Calculated properties

| compound | space group | theory | cell volume per atom [A^3/atom] |
|---|---|---|---|
| BaCr5Fe3 | P-3m1 | r2SCAN | 17.4 |
| NbFe2Au7 | P4/mmm | r2SCAN | 17.4 |
| Ti3CrC | P4/mmm | r2SCAN | 13.7 |
| half-Heusler LiMgBi | F-43m | r²SCAN+rVV10 | 25.5 |
| BeSc3C2F3 | P63mc | r2SCAN | 11.6 |
| Ge2WSe7 | Pc | r2SCAN | 30.3 |
| SrCaMoTe4 | P2/m | r2SCAN | 32.5 |
| Bi2Ni2S5 | P-1 | r²SCAN+rVV10 | 20.8 |
| Nb2Ni3P4 | P-3m1 | r²SCAN+rVV10 | 13.7 |
| AlMoO3(PO4) | R-3m | r²SCAN+rVV10 | 12.4 |
| Sr2LaCu3O6 | Pmma | HSE06 | 14.5 |
| BaLa3O3 | Pm-3m | r2SCAN | 21.0 |
| Sc3GaO4 | R-3 | r2SCAN | 12.9 |
| RuPd3P5 | Pc | r²SCAN+rVV10 | 15.6 |
| Cu3PdO4 | Pmmm | r²SCAN+U | 11.3 |
| MnRu3Si4 | R3 | r2SCAN | 12.9 |